Task: estimate the HSE result for a HfMnAu4(110) slab (P4/mmm) (9.8 Å film) (remark: doubtful: it includes the strain energy of another functional's geometry).
Answer: E_surf 1.15 J m⁻²

Q: What does r²SCAN give for a potassium azide(11-20) slab (R-3m) (8.3 Å film)?
A: The E_surf is 0.18 J m⁻².

Task: estimate the rev-vdW-DF2 result for a ZrPdAg(100) slab (I4mm) (8.7 Å film) (remark: doubtful: it includes the strain energy of another functional's geometry).
Answer: E_surf 2.12 J m⁻²

Task: estimate the HSE12 result for a ZrTi4Ir(010) slab (C2/m) (6.7 Å film) (remark: doubtful: it includes the strain energy of another functional's geometry).
Answer: E_surf 2.15 J m⁻²